{"compound": "superlattice of alternating (001) layers of anatase TiO2 and SnO2", "system": "5 and 1 cation planes in turn, stress-free", "method": "HSE06 on r²SCAN+rVV10 geometries", "remark": "not checked against measurements", "energy relative to 0.833 anatase TiO2 + 0.167 rutile SnO2 [meV per formula unit]": 79.5}